{"formula": "Pb5SSe2Te2", "sg": "I4mm", "xc": "DFT-HSE06", "mean atomic volume [A^3/atom]": 31}
{"formula": "tetragonal BaMg4Pb2Si", "sg": "P4/mmm, tetragonal", "xc": "DFT-r2SCAN", "mean atomic volume [A^3/atom]": 27}
{"formula": "tetragonal RuAl2", "sg": "I4/mmm, tetragonal", "case": "uniaxially strained by -2.25% along [110]", "xc": "DFT-HSE06", "mean atomic volume [A^3/atom]": 13}
{"formula": "rhombohedral WAl5", "sg": "R32, rhombohedral", "xc": "SOGGA", "mean atomic volume [A^3/atom]": 15}
{"formula": "trigonal ordered Al0.5Ga0.5Sb", "sg": "P3m1, trigonal", "case": "(3,3) superlattice", "xc": "DFT-r2SCAN", "mean atomic volume [A^3/atom]": 29}
{"formula": "tetragonal ordered ThNBr0.25Cl0.75", "sg": "I4mm, tetragonal", "xc": "DFT-PBEsol", "mean atomic volume [A^3/atom]": 19}
{"formula": "tetragonal FeGa2Se4", "sg": "I-42m, tetragonal", "xc": "DFT-HSE06", "mean atomic volume [A^3/atom]": 25}
{"formula": "InPd", "sg": "Pm-3m", "xc": "DFT-r2SCAN", "mean atomic volume [A^3/atom]": 18}